formula	space group	theory	remark	result
ScPd₆Cu	P4/mmm, no. 123	r2SCAN	metallic, and in good metals electrons carry most of the heat	bulk modulus divided by modulus of rigidity 3.18; longitudinal sound velocity v_L 4.78 km s⁻¹; transverse wave speed c_T 2.25 km s⁻¹; Debye sound velocity v_D 2.53 km s⁻¹; Debye temperature T_D 306 K; minimum lattice thermal conductivity 0.85 W/m-K
CH₃I	Pnma, no. 62	r²SCAN with spin–orbit coupling	-	r²SCAN energy gap with spin-orbit interaction 3.60 eV
Li2PdP2O7	Imma	r²SCAN with spin–orbit coupling	-	SOC-induced valence-band spin splitting 0.00 meV; k-linear spin-splitting coefficient of the valence band 0.00 eV Å; spin-orbit-induced spin splitting in the conduction band 0.00 meV; conduction band spin splitting parameter α_c 0.00 eV Å
Sr2Pd3AgAl4	P-4m2	r2SCAN	-	unscreened plasma energy of the conduction electrons 4.83 eV; minimum Drude plasma frequency over polarization directions 3.93 eV; lowest plasmon excitation energy 11.30 eV; −ε_1/ε_2 at 633 nm 1.0; solar absorptance α_s (opaque) 26 %; daylight transmission at 10 nm thickness 38 %